DFT results

When the gas-phase dissociative electron attachment e⁻ + GaF2I → GaF2 + I⁻ is calculated with r²SCAN-D4//ωB97X-D3(BJ) (remark: not checked against measurements), the thermodynamic threshold energy at 0 K is -0.10 eV.
When the gas-phase ion-pair formation e⁻ + Rh(MeCp) → Rh⁺ + MeCp⁻ + e⁻ is calculated with CCSD(T)//ωB97X-D3(BJ) (remark: not checked against measurements; an atom's spin-orbit lowering may be too small), the thermodynamic threshold energy at 0 K is 9.03 eV.
When the gas-phase electron-impact dissociative ionization SiCl₂(AsH₃) + e⁻ → Cl⁺ + SiCl(AsH₃) + 2e⁻ is calculated with CCSD(T)//ωB97X-D3(BJ) (remark: not checked against measurements), the thermodynamic threshold energy at 0 K is 17.07 eV.
When the gas-phase electron-impact dissociative ionization CrOCl + e⁻ → O⁺ + CrCl + 2e⁻ is calculated with PBE0-D3(BJ)//ωB97X-D3(BJ) (remark: not checked against measurements), the thermodynamic threshold energy at 0 K is 18.45 eV.
We ran PBE0-D3(BJ)//ωB97X-D3(BJ) on the electron-impact fragmentation of SeH(CF₃) gas into the cation Se(CF₃)⁺ and the atomic anion H⁻ (remark: not checked against measurements) and found that its thermodynamic threshold energy at 0 K is 12.51 eV.
We ran PBE0-D3(BJ)//ωB97X-D3(BJ) on the gas-phase dissociative ionization e⁻ + SiMe3(StBu) → SiMe2(StBu) + CH3⁺ + 2 e⁻ (remark: not checked against measurements) and found that its thermodynamic threshold energy at 0 K is 13.63 eV.
When the gas-phase dissociative ionization e⁻ + SbMe2(NCO) → SbMe(NCO) + CH3⁺ + 2 e⁻ is calculated with r²SCAN-D4//ωB97X-D3(BJ) (remark: not checked against measurements), the thermodynamic threshold energy at 0 K is 12.46 eV.
We ran B2GP-PLYP-D3(BJ)//ωB97X-D3(BJ) on dissociative electron attachment to gas-phase WHCl₄ yielding WHCl₃⁻ + Cl (remark: not checked against measurements) and found that its thermodynamic threshold energy at 0 K is 1.21 eV.
We ran B2GP-PLYP-D3(BJ)//ωB97X-D3(BJ) on the gas-phase dissociative electron attachment e⁻ + MgH(NHMe) → MgH⁻ + NHMe (remark: not checked against measurements) and found that its thermodynamic threshold energy at 0 K is 2.49 eV.
When the gas-phase ion-pair formation e⁻ + tmeda → CH3NCH2CH2N(CH3)2⁺ (rearranged) + CH3⁻ + e⁻ (parent molecule: tetramethylethylenediamine) is calculated with ωB97M-V//ωB97X-D3(BJ) (remark: not checked against measurements), the thermodynamic threshold energy at 0 K is 8.00 eV.
We ran ωB97M-V//ωB97X-D3(BJ) on the gas-phase ion-pair formation e⁻ + HfCpMe → HfCp⁺ + CH3⁻ + e⁻ (remark: not checked against measurements; spin-contaminated; a ground state's spin is unsure) and found that its thermodynamic threshold energy at 0 K is 9.05 eV.
We ran r²SCAN-D4//ωB97X-D3(BJ) on the gas-phase dissociative electron attachment e⁻ + Sn(CH2tBu)Cl3 → Sn(CH2tBu)Cl2 + Cl⁻ (remark: not checked against measurements) and found that its thermodynamic threshold energy at 0 K is 0.09 eV.
When the gas-phase dissociative electron attachment e⁻ + Mo(MeCp)(CO)2(NO) → Mo(MeCp)(CO)(NO)⁻ + CO is calculated with B2GP-PLYP-D3(BJ)//ωB97X-D3(BJ) (remark: not checked against measurements; spin-contaminated), the thermodynamic threshold energy at 0 K is 1.33 eV.
When the gas-phase dissociative electron attachment e⁻ + ZnMe2 → ZnMe⁻ + CH3 is calculated with B2GP-PLYP-D3(BJ)//ωB97X-D3(BJ) (remark: not checked against measurements), the thermodynamic threshold energy at 0 K is 2.31 eV.
We ran PBE0-D3(BJ)//ωB97X-D3(BJ) on the gas-phase ion-pair formation e⁻ + CuCp(N2) → CuCp⁻ + N2⁺ + e⁻ (remark: not checked against measurements; a structure keeps a stray imaginary mode) and found that its thermodynamic threshold energy at 0 K is 16.03 eV.
When the gas-phase dissociative ionization e⁻ + Fe(dmbd)(CO)2 → Fe(dmbd)(CO) + CO⁺ + 2 e⁻ (dmbd: 2,3-dimethylbutadiene) is calculated with B2GP-PLYP-D3(BJ)//ωB97X-D3(BJ) (remark: not checked against measurements; a ground state's spin is unsure; spin-contaminated), the thermodynamic threshold energy at 0 K is 15.21 eV.
When the electron-attachment-induced cleavage of vapor-phase As(O)H into neutral AsO and the atomic hydrogen anion is calculated with r²SCAN-D4//ωB97X-D3(BJ) (remark: not checked against measurements), the thermodynamic threshold energy at 0 K is 1.76 eV.
When gas-phase TiCl₃⁺ production via e⁻ + TiCl₃(OCH₂CF₃) → TiCl₃⁺ + OCH₂CF₃ + 2e⁻ is calculated with B2GP-PLYP-D3(BJ)//ωB97X-D3(BJ) (remark: not checked against measurements), the thermodynamic threshold energy at 0 K is 13.00 eV.
We ran CCSD(T)//ωB97X-D3(BJ) on the gas-phase dissociative ionization e⁻ + SiHMe2 → SiHMe⁺ + CH3 + 2 e⁻ (remark: not checked against measurements) and found that its thermodynamic threshold energy at 0 K is 11.08 eV.
When the gas-phase dissociative electron attachment e⁻ + tBuCl → tBu + Cl⁻ (parent molecule: tert-butyl chloride) is calculated with B2GP-PLYP-D3(BJ)//ωB97X-D3(BJ) (remark: not checked against measurements), the thermodynamic threshold energy at 0 K is 0.00 eV.
When the gas-phase dissociative ionization e⁻ + HfCl2(NMe2) → HfCl2⁺ + NMe2 + 2 e⁻ is calculated with B2GP-PLYP-D3(BJ)//ωB97X-D3(BJ) (remark: not checked against measurements), the thermodynamic threshold energy at 0 K is 11.68 eV.
When the gas-phase dissociative electron attachment e⁻ + Sn(nBu)Cl2 → Sn(nBu)Cl⁻ + Cl is calculated with PBE0-D3(BJ)//ωB97X-D3(BJ) (remark: not checked against measurements), the thermodynamic threshold energy at 0 K is 1.40 eV.
We ran CCSD(T)//ωB97X-D3(BJ) on the gas-phase dissociative electron attachment e⁻ + Mo(allyl)(CO) → Mo(CO) + allyl⁻ (remark: not checked against measurements; some of this molecule's thresholds have a large triples correction; a ground state's spin is unsure) and found that its thermodynamic threshold energy at 0 K is 2.65 eV.
We ran r²SCAN-D4//ωB97X-D3(BJ) on the gas-phase dissociative electron attachment e⁻ + Mo(MeCp)(CO)(NO) → Mo(CO)(NO)⁻ + MeCp (remark: not checked against measurements) and found that its thermodynamic threshold energy at 0 K is 3.02 eV.